Computed values

Al$_3$Zr in I4/mmm, freestanding [100]-oriented nanowire, 1.15 nm in diameter,, D023 structure, 24 atoms per repeat, as Al18Zr6; r2SCAN (remark: not checked against measurements; magnetic here, unlike the bulk, perhaps spuriously); excess energy with respect to bulk at 0 K: 0.743 eV/atom; energy relative to bulk, normalised to the nominal surface area (T = 0 K): 1.98 J m-2
the reaction SiH(CH3)3* → Si(CH3)3* + H* on Ir(111) precovered with 7.8 Cl per nm², 1.03 nm² cell; optB88-vdW//rev-vdW-DF2 (remark: the same calculation in rev-vdW-DF2 missed its lab check on clean surfaces' barriers; the search may have missed a lower arrangement of the layer); forward barrier E$_a$,fwd, referenced to the adsorbed reactant: 0.40 eV
amorphous In-Ga-Zn oxide (In:Ga:Zn = 5:1:6), O atom (bonded to 1 In and 2 Zn; to 1 In, 1 Ga and 2 Zn without the defect; 3.86 Å from the defect) at interstitial H (charge +1; as a hydroxyl; nearest metals In at 2.6 Å, Zn at 2.7 Å, In at 2.8 Å, In at 2.8 Å and Ga at 2.9 Å); r2SCAN (remark: such values missed their lab check; a learned potential made the glass); ¹⁷O quadrupole coupling constant (C_Q): 5.29 MHz; quadrupolar asymmetry parameter η$_Q$: 0.44
Se-decorated O vacancy near the interface of amorphous SiO$_2$ on amorphous InGaZnO$_4$, 1.3 Å into the amorphous InGaZnO4 from interface 1; HSE06 (remark: one site in one model); total spin magnetisation in charge state +1: 1 μB; Se–In bond length, the shortest bond of the Se atom, in charge state +1: 2.612 Å; net atomic charge on the Se atom from IAO population analysis, charge state +1: -0.12 e; Hirshfeld spin population of the most spin-polarized atom, Se, charge state +1: 0.63 μB
fluorinated monoclinic HfO2(001), with 7.6 bridging F per nm², surface Hf atom (bonded to 4 O and 2 F, and to O of the adsorbate; 1.0 Å below the adsorbate-free surface's top heavy atom) beside intact adsorbed H2O2, coverage 0.95 per nm²; r2SCAN+rVV10 (remark: one of several forms of this termination; the surface is metastable, as it has a lower form); shortest Hf–O bond length: 1.94 Å; longest Hf–O bond length: 2.24 Å; shortest Hf–F bond length: 2.09 Å; longest Hf–F bond length: 2.15 Å; Hf–O bond length to the adsorbate: 2.35 Å
Si(001) 2x1 (rest of the surface covered with Cl), reaction GeH3SiH3(g) → GeH3* + SiH3* (dissociative adsorption) at the two atoms of one dimer (bare Si and bare Si), 2.36 nm² cell; rev-vdW-DF2//r2SCAN+rVV10 (remark: r2SCAN+rVV10 missed its lab check on barriers; a lower path may exist); ΔE‡ relative to the adsorbed reactants: 0.88 eV; relative energy of the TS (separated reactants = 0): 0.07 eV; ΔE‡_rev: 2.54 eV
Lu-substituted wurtzite GaN (33.3% cation-site substitution), (0001) film at +2% biaxial strain, one quasi-random Ga32Lu16N48 cell, single domain; r2SCAN+rVV10; clamped-ion piezoelectric stress constant e33: -0.67 C/m2; ionic contribution to the piezoelectric coefficient e33: 2.98 C/m2; frozen-ion elastic constant C33: 337 GPa
a (101) superlattice of rutile TiO2 and HfO2, 1 and 3 cation planes in turn, stress-free, space group Pc, the ideal rutile cell's axes, single domain at 0 K and fixed strain; r2SCAN+rVV10 with PBEsol's Born charges and ε∞ (remark: this method missed its lab check; the cell is polar, so this may be a frozen ferroelectric's response; undoped rutile TiO2 comes out much too soft); lowest principal static k-value: 28.1; intermediate principal component of the diagonalized static dielectric tensor: 33.8; static relative permittivity ε$_r$ (maximum principal value): 35.0
F-terminated m-ZrO$_2$($\bar{1}$11) (18.0 F nm⁻²), reaction Zr(CH3COO)3* + F* → Zr vacancy + ZrF(CH3COO)3(g) at a top Zr atom (originally bonded to 6 F; already out on the surface, 6.4 Å from its lattice site), in a rebuilt form of the surface, 1.33 nm² cell; rev-vdW-DF2//r2SCAN+rVV10 (remark: not checked against measurements; includes a rearrangement of the surface; the surface has many rebuilt forms, and lower ones may exist; the surface is metastable, as it has a lower form); desorption energy of the etching product: 3.55 eV
β-Si$_3$N$_4$(0001) surface with 6.0 NH$_2$ and 6.0 NH groups per nm², C atom (bonded to 3 H and O; one of 4 alike) of intact adsorbed Ti(OMe)4, coverage 0.67 per nm²; r2SCAN on r2SCAN+rVV10 geometries; ground-state Bader charge of C: 0.56 e; final-state Bader charge of C, including the core-hole charge: -0.54 e; Bader electrons gained by the adsorbate upon core-hole creation (overestimates the charge transfer): 0.07; highest minus lowest initial-state C 1s core-level shift (CLS) among like atoms: 0.16 eV
NiCp adsorbed on Al-terminated Ni2Al3(10-11); rev-vdW-DF2; adsorbate net charge from Bader charge analysis: -1.78 e; ΔWF on adsorption, 1.21 nm² per adsorbate: -0.26 eV; highest harmonic vibrational frequency of the adsorbate: 3148 cm⁻¹
amorphous Ga2O3, O atom (of a hydroxyl; neighbours Ga at 1.83 Å (which has 4 O), Ga at 2.03 Å (6 O); H at 0.978 Å; 0.98 Å from the defect) at interstitial H (charge -1; as a hydroxyl; nearest metals Ga at 2.3 Å, Ga at 2.5 Å, Ga at 2.7 Å, Ga at 2.8 Å and Ga at 3.0 Å); HSE06 on r2SCAN geometries (remark: such values missed their lab check; a learned potential made the glass; metals trap two of the electrons; includes a lasting rearrangement of the glass); ¹⁷O quadrupole coupling constant (C_Q): 7.56 MHz; quadrupolar asymmetry parameter η$_Q$: 0.58